Calculated properties

Calculations on Hf4As8O27 (P1) with derived from HSE06, and from the study of self-trapping (r²SCAN, with the carrier's self-interaction removed), with any spin-orbit correction yield a calculated band gap, with any spin-orbit shift, less the depth of the self-trapped electron's level of 1.49 eV.
Calculations on Sr2Zr2V2O11 (R32) with derived from HSE06, and from the study of self-trapping (r²SCAN, with the carrier's self-interaction removed), with any spin-orbit correction yield a calculated band gap, with any spin-orbit shift, less the depth of the self-trapped electron's level of 2.31 eV.